Within r2SCAN+rVV10, a single Co adatom on Ta(110) with Ge in a quarter of its top layer (remark: the adatom is metastable, as it's lower once it enters or rearranges the surface; the clean slab's structure differs between functionals; the added element's arrangement is assumed) is found to have a distance to the nearest Ge atom (at its lowest site) of 2.34 Å, a height above the clean surface's outermost atom (at its lowest site) of 1.21 Å, a Bader charge (at its lowest site) of -0.57 e and a magnitude of its Hirshfeld spin moment (at its lowest site) of 1.55 μB.